Calculated properties

La2HfO2 [I4/mmm, #139]; r2SCAN; density: 6.329 g/cm³; mean distance to the nearest neighbour: 2.670 Å; lattice constant a: 3.949 Å; lattice constant c: 16.43 Å; mean distance from the Hf site to its 20 nearest neighbours: 4.204 Å
Mg2In2Se3Te2 [P-3m1]; r2SCAN+D3(BJ); density: 5.049 g/cm³; mean distance to the nearest neighbour: 2.652 Å; lattice constant a: 4.152 Å; lattice constant c: 16.97 Å; mean distance from the Se site to its first shell of neighbours: 2.741 Å